Computed values

formula, space group, system, method, remark, ionization energy [eV]
monoclinic In3GaSe3S, No. 6, "nanosheet, layer count 2", r2SCAN+D4, doubtful, 5.80
tetragonal AgZnVO4, No. 82, "(100) slab, 7.6-Å-thick slab", r2SCAN, -, 7.11
rhombohedral lithium azide, No. 166, "(11-20) slab, 9.7-Å-thick slab", sX-LDA, -, 6.72
trigonal MgBeSe2, No. 156, "(11-20) slab, 7.8-Å-thick slab", PBEsol, -, 5.99
NiBi2F8, -, nanosheet, SCAN+rVV10, -, 8.10
monoclinic Mo2Se3Te, No. 10, "nanosheet, 1-layer-thick film", HSE06+D3, doubtful, 5.81
monoclinic potassium carbodiimide, No. 12, "(100) slab, 8.1-Å-thick slab", PBEsol, -, 3.24
trigonal Li2PdBr6, No. 162, "nanosheet, 1-layer-thick film", TASK, -, 7.61
tetragonal In4GaP4As, No. 119, "(100) slab, 4.1-Å-thick slab", vdW-DF2, -, 5.38
trigonal Al4N3P, No. 156, "(11-20) slab, 8.2-Å-thick slab", r2SCAN, -, 4.61
tetragonal K2SCl4Br2, No. 87, "(101) slab, 11.3-Å-thick slab", PBEsol+D3(BJ), -, 6.28
trigonal Mg2Al2Se5, No. 164, "nanosheet, layer count 2", rVV10, -, 5.01
tetragonal LaZnPO, No. 129, "(100) slab, 12.0-Å-thick slab", r2SCAN, -, 3.95
LiScI4, C2/m, "sheet, 4 layers", sX-LDA, -, 6.77
orthorhombic SrSbO2Cl, No. 63, "(100) slab, 5.6-Å-thick slab", HSE06, -, 6.84
Sc4GaN5, Immm, "(010) surface, 4.5 Å film", SCAN+rVV10, -, 3.92